DFT results

Task: estimate the r2SCAN result for Pu2Br2F3 (C2/m).
Answer: hole mass along the a-axis 6.7 m_e and hole effective mass along the b axis 44 m_e

Q: What does r2SCAN+rVV10 give for C5H9DyN2O8 (No. 20)?
A: The minimum N–H interatomic distance is 1.02 Å, the minimum H–C interatomic distance is 1.09 Å, the minimum C–O interatomic distance is 1.25 Å and the minimum Dy–O interatomic distance is 2.28 Å.

Q: What does r2SCAN+rVV10 give for Cl8H2RbTa (No. 2)?
A: The SOC-corrected cohesive energy is 3.41 eV per atom.

Task: estimate the r2SCAN result for Ag5Zn8 (I-43m).
Answer: stiffness coefficient c11 179 GPa, stiffness coefficient c12 65.6 GPa and stiffness coefficient c44 51.0 GPa

Task: estimate the r2SCAN+rVV10 result for TaPtSe5 (Cmcm).
Answer: R(450 nm) 42 %, R(550 nm) 41 %, R(633 nm) 42 % and R(650 nm) 42 %

Q: What does HSE06 give for CaI4Sn (No. 10)?
A: The theoretical energy gap is 3.03 eV.

Q: What does r2SCAN+rVV10 give for FrAgZrSe3 (Cmcm)?
A: The formation energy per atom is -1.23 eV per atom.

Q: What does r2SCAN give for CrCuFeTe4 (No. 91)?
A: The copper site moment is -0.06 μB.

Q: What does r2SCAN give for LaYCuZn (P4mm)?
A: The average atomic basin volume of lanthanum from Bader analysis is 25.1 Å³, the average atomic basin volume of yttrium from Bader analysis is 17.1 Å³, the average atomic basin volume of copper from Bader analysis is 25.1 Å³ and the average atomic basin volume of zinc from Bader analysis is 26.5 Å³.

Q: What does r2SCAN give for AgBr6Nb (No. 148)?
A: The r2SCAN E_g w/o SOC is 1.20 eV.

In the lab, In2Se3 (phase not stated) shows a formation enthalpy of -82.2 kcal/mol (298 K, combustion calorimetry).
Task: estimate the r2SCAN+rVV10 result for diindium triselenide (No. 141).
Answer: formation energy per atom -0.67 eV per atom

Task: estimate the r2SCAN result for Au3Ba2Sr (No. 164).
Answer: ε_2 at 0.5 eV excluding the intraband (Drude) term 37, ε_2 at 0.75 eV excluding the intraband (Drude) term 10, ε_2 at 1 eV excluding the intraband (Drude) term 7.9, ε_2 at 1.25 eV excluding the intraband (Drude) term 6.8, ε_2 at 1.5 eV excluding the intraband (Drude) term 6.4 and ε_2 at 2 eV excluding the intraband (Drude) term 6.3

Q: What does r2SCAN give for LaPPd2 (No. 63)?
A: The La 5d contribution to N(E_F) in states per eV per La atom is 0.69, the La 4f contribution to N(E_F) in states per eV per La atom is 0.11, the Pd 4d contribution to N(E_F) in states per eV per Pd atom is 0.40 and the P 3p contribution to N(E_F) in states per eV per P atom is 0.67.

Task: estimate the r2SCAN+rVV10 result for C26H28Cl2N4O2RuS2 (C2).
Answer: electron effective mass for density of states calculations 5.4 m_e, effective density of states in the conduction band at 300 K 3.1e+20 cm⁻³, energy separation between the two lowest conduction bands 0.03 eV, valence-band hole effective mass 12 m_e, m*_DOS,h 9.6 m_e and effective valence band density of states (300 K) 7.5e+20 cm⁻³

Q: What does r2SCAN give for GaMo2Ru3 (No. 123)?
A: The Ga 4p electron count per atom (filled states) is 2.1 and the E_F-referenced center of mass of the occupied Ga 4p partial DOS is -4.17 eV.

Task: estimate the r2SCAN+rVV10 result for Co2SeTe3 (No. 12).
Answer: average net Bader charge per Co atom 0.20 e, average net Bader charge per Te atom 0.00 e and average net Bader charge per Se atom -0.41 e

Q: What does r2SCAN+U give for Bi2CdCoO6 (No. 1)?
A: The average atomic basin volume of bismuth from Bader analysis is 15.5 Å³, the average atomic basin volume of cadmium from Bader analysis is 14.9 Å³, the average atomic basin volume of cobalt from Bader analysis is 9.6 Å³ and the average atomic basin volume of oxygen from Bader analysis is 13.5 Å³.

Q: What does r2SCAN give for changoite (Na2Zn(SO4)2·4H2O)?
A: The energy separation between the two highest valence bands is 0.00 eV.

Task: estimate the r2SCAN result for CsIF8 (P4/nmm).
Answer: magnitude of e²qQ/h at the I site 52.2 MHz and highest ν_NQR(I) 15.7 MHz

Task: estimate the r2SCAN+rVV10 result for C5H6O7U (No. 4).
Answer: C 2p electron count per atom (filled states) 2.5, carbon 2p band centre (filled states only, valence band top at zero) -4.42 eV, O 2p electron count per atom (filled states) 4.5 and oxygen 2p band centre (filled states only, valence band top at zero) -2.71 eV

Task: estimate the r2SCAN+rVV10 result for AsFS (No. 11).
Answer: V/N 20.6 A^3/atom

Q: What does HSE06 give for Ba2BiNSr (No. 123)?
A: The theoretical energy gap is 0.24 eV.

Q: What does r2SCAN+U give for Na2MnGeF6 (R3)?
A: The formation energy per atom is -2.67 eV per atom.

Task: estimate the r2SCAN result for Ag4P10Sn (No. 160).
Answer: G 37.2 GPa, Young modulus 94.3 GPa, transverse contraction ratio 0.27, calculated density 4.71 g/cm3, B 67.1 GPa and universal anisotropic index 0.89